DFT results

According to r²SCAN, Ga3PtZr3 [C2/m, no. 12] has a CIELAB lightness L* of 75, an a* value of 1, a colour coordinate b* of 5 and a C* value in CIELAB color space of 5. At the r²SCAN level, WPd6Ga [P4/mmm] shows a CIELAB lightness L* of 85, an a* value of -5, a colour coordinate b* of 1 and a C* value in CIELAB color space of 5. According to r²SCAN, PbInFr [P4/nmm, no. 129] has a CIELAB lightness L* of 74, an a* value of -1, a colour coordinate b* of 0.00 and a C* value in CIELAB color space of 1. At the r²SCAN level, ZrPd12Al3 [P4/mmm] shows a CIELAB lightness L* of 84, an a* value of -3, a colour coordinate b* of 3 and a C* value in CIELAB color space of 5. According to r²SCAN, Al2VTi [I4/mmm, no. 139] has a CIELAB lightness L* of 78, an a* value of 0.00, a colour coordinate b* of -1 and a C* value in CIELAB color space of 1. According to r²SCAN, InPd4Sc5 [P4/mmm, no. 123] has a CIELAB lightness L* of 72, an a* value of 2, a colour coordinate b* of 19 and a C* value in CIELAB color space of 20. At the r²SCAN level, Pt9Ti2Y [P4/mmm, no. 123] shows a CIELAB lightness L* of 83, an a* value of -2, a colour coordinate b* of -1 and a C* value in CIELAB color space of 3. At the r²SCAN level, AuNiLa2 [Pmn2_1, no. 31] shows a CIELAB lightness L* of 80, an a* value of 4, a colour coordinate b* of 2 and a C* value in CIELAB color space of 4. According to r²SCAN, AlNi4Zr2Sb [P-3m1, no. 164] has a CIELAB lightness L* of 75, an a* value of -3, a colour coordinate b* of -2 and a C* value in CIELAB color space of 3. At the r²SCAN level, ordered Sr0.5Ca0.5Ag [P4/mmm, no. 123] shows a CIELAB lightness L* of 78, an a* value of -8, a colour coordinate b* of 0.00 and a C* value in CIELAB color space of 8. According to r²SCAN, AlZnAg2Mg [P3m1, no. 156] has a CIELAB lightness L* of 78, an a* value of -4, a colour coordinate b* of -5 and a C* value in CIELAB color space of 6. At the r²SCAN level, GaZn3Mg2 [Cm, no. 8] shows a CIELAB lightness L* of 88, an a* value of -4, a colour coordinate b* of -4 and a C* value in CIELAB color space of 6. According to r²SCAN, MoTaTi2 [F-43m, no. 216] has a CIELAB lightness L* of 77, an a* value of 1, a colour coordinate b* of 4 and a C* value in CIELAB color space of 4. According to r²SCAN, Ir7Ho4Ge6 [Im-3m, no. 229] has a CIELAB lightness L* of 76, an a* value of -4, a colour coordinate b* of 0.00 and a C* value in CIELAB color space of 4. According to r²SCAN, Zn4Au3Ni2 [C2/m, no. 12] has a CIELAB lightness L* of 80, an a* value of 4, a colour coordinate b* of 1 and a C* value in CIELAB color space of 4. According to r²SCAN, Au6GaSn [R-3] has a CIELAB lightness L* of 87, an a* value of -1, a colour coordinate b* of 1 and a C* value in CIELAB color space of 2. At the r²SCAN level, NbSc3O [Pm-3m, no. 221] shows a CIELAB lightness L* of 78, an a* value of -4, a colour coordinate b* of -1 and a C* value in CIELAB color space of 4. According to r²SCAN, iron diantimonide [I4/mcm, no. 140] has a CIELAB lightness L* of 83, an a* value of 2, a colour coordinate b* of 1 and a C* value in CIELAB color space of 3. According to r²SCAN, GaMn4SiC2 [P-6m2, no. 187] has a CIELAB lightness L* of 79, an a* value of 0.00, a colour coordinate b* of 6 and a C* value in CIELAB color space of 6. According to r²SCAN, MoPd9Cu2 [P4/mmm] has a CIELAB lightness L* of 85, an a* value of 1, a colour coordinate b* of 0.00 and a C* value in CIELAB color space of 1. At the r²SCAN level, Sc4AsPS2 [P2/m, no. 10] shows a CIELAB lightness L* of 59, an a* value of -2, a colour coordinate b* of -7 and a C* value in CIELAB color space of 7. According to r²SCAN, Ag7SeS2F2 [Imm2, no. 44] has a CIELAB lightness L* of 54, an a* value of -2, a colour coordinate b* of -6 and a C* value in CIELAB color space of 7. According to r²SCAN, CuIr2Mg8 [C2/m, no. 12] has a CIELAB lightness L* of 82, an a* value of 0.00, a colour coordinate b* of -1 and a C* value in CIELAB color space of 1. At the r²SCAN level, Mo5W4V4 [C2/m, no. 12] shows a CIELAB lightness L* of 80, an a* value of 1, a colour coordinate b* of 1 and a C* value in CIELAB color space of 2.